OH adsorbed on hydroxylated α-Al2O3(0001), with 5.1 terminal OH and 5.1 bridging OH per nm², coverage 0.73 per nm², intact
functional: r2SCAN+rVV10
remark: the gap nearly closes, so it's sensitive to the cell and method; at best metastable, as a reacted form is lower in r2SCAN+rVV10; a bond of the surface opens
shortest O(adsorbate)-Al(surface) bond length: 1.75 Å
shortest H···O hydrogen-bond distance (surface O-H donor): 1.75 Å
largest O-H bond length change upon adsorption: -0.018 Å

CF₃CHCHC(CF₃)O* on Al/Cu-terminated θ-CuAl₂(101)
functional: rev-vdW-DF2
remark: the surface itself rearranges
shortest adsorbate-to-substrate O–Al bond distance: 1.79 Å
shortest adsorbate-to-substrate C–Al bond distance: 2.08 Å
d_O–C of the adsorbed species: 1.36 Å
r_max(C–C), adsorbate-internal bonds: 1.51 Å
r_max(C–F), adsorbate-internal bonds: 1.38 Å